DFT results

## Cu<sub>2</sub>ScAlO<sub>4</sub> (C2/m, No. 12)
PBEsol results
average nearest-neighbor distance at the 6-coordinate Sc site: 2.086 Å

## ScPb<sub>2</sub>TaO<sub>6</sub> (C2/m, No. 12)
r2SCAN results
average nearest-neighbor distance at the 6-coordinate Sc site: 2.115 Å

## ordered Sc<sub>0.125</sub>Ga<sub>0.125</sub>Al<sub>0.75</sub>N (C2/m, No. 12)
PBEsol results
average nearest-neighbor distance at the 6-coordinate Sc site: 2.121 Å

## ordered ScSbSe<sub>0.5</sub>Te<sub>2.5</sub> (Cm, No. 8)
PBE+D3(BJ) results
average nearest-neighbor distance at the 6-coordinate Sc site: 2.918 Å

## ordered ScSbS<sub>1.5</sub>Te<sub>1.5</sub> (Cm, No. 8)
PBEsol results
average nearest-neighbor distance at the 6-coordinate Sc site: 2.825 Å

## ScLuO3 (C2/m)
PBE results
average nearest-neighbor distance at the 6-coordinate Sc site: 2.179 Å

## CuScCl<sub>2</sub>Br<sub>2</sub> (Cm, No. 8)
PBE+D3(BJ) results
average nearest-neighbor distance at the 6-coordinate Sc site: 2.583 Å

## ordered Sc<sub>2</sub>Se<sub>1.5</sub>Te<sub>1.5</sub> (P2/m, No. 10)
PBE+D3(BJ) results
average nearest-neighbor distance at the 6-coordinate Sc site: 2.807 Å

## ScGaO3 (C2/m)
PBEsol results
average nearest-neighbor distance at the 6-coordinate Sc site: 2.126 Å

## Ge<sub>2</sub>Sc<sub>2</sub>SeTe<sub>4</sub> (Cm, No. 8)
r2SCAN results
average nearest-neighbor distance at the 6-coordinate Sc site: 2.911 Å

## CuScBr<sub>4</sub> (C2/m, No. 12)
PBE+D3(BJ) results
average nearest-neighbor distance at the 6-coordinate Sc site: 2.659 Å

## ScSb<sub>3</sub>Se<sub>2</sub>Te<sub>4</sub> (Pm, No. 6)
PBE+D3(BJ) results
average nearest-neighbor distance at the 6-coordinate Sc site: 2.843 Å